At the PET-OMAD-S+D3(BJ) (machine-learned potential) level, Mo2Se3Te (P-6m2) (remark: without LO-TO splitting) shows a top zone-centre optical mode of 350 1/cm.
According to DFT-PBEsol, Sc₃AgAs₂Se₂ (P4̄m2) (fixed AgAl₃As₂Se₂ cell) (remark: without LO-TO splitting) has a top zone-centre optical mode of 347 1/cm.
According to DFT-PBEsol, HfMoSi2C4 (P3m1) (+1% biaxial strain in the (0001) plane) (remark: without LO-TO splitting) has a top zone-centre optical mode of 873 1/cm.
At the PET-OMat-S (machine-learned potential) level, Sn₂Zn₄CdMg₅ (I4/mmm) (ε_biax = +2.4% in the (001) plane) (remark: without LO-TO splitting) shows a top zone-centre optical mode of 218 1/cm.
At the PET-OMAD-S (machine-learned potential) level, W3Ru (Pm-3n) (remark: without LO-TO splitting) shows a top zone-centre optical mode of 239 1/cm.
According to DFT-PBEsol, ZnZrSc₂N (P4/mmm) (remark: without LO-TO splitting) has a top zone-centre optical mode of 569 1/cm.
At the PET-OMat-S (machine-learned potential) level, Sn₂Ir₂Mg (P3̄m1) (ε_biax = +0.75% in the (112̄0) plane) (remark: without LO-TO splitting) shows a top zone-centre optical mode of 286 1/cm.
At the DFT-PBEsol level, SnCo₃CaGe (P6̄m2) (fixed CaRh₃SnGe cell) (remark: without LO-TO splitting) shows a top zone-centre optical mode of 243 1/cm.
At the r²SCAN+D3(BJ) level, LaSc2F3At6 (Cm) (remark: without LO-TO splitting) shows a top zone-centre optical mode of 291 1/cm.
According to PET-OMat-S (machine-learned potential), Hg₃S₂Se (R3m) (remark: without LO-TO splitting) has a top zone-centre optical mode of 257 1/cm.
According to DFT-PBEsol, hexagonal Na3Sb (P63/mmc) (at 4 GPa) (remark: without LO-TO splitting) has a top zone-centre optical mode of 239 1/cm.
According to GAM, InAg₂Ca (P4/mmm) (remark: without LO-TO splitting) has a top zone-centre optical mode of 193 1/cm.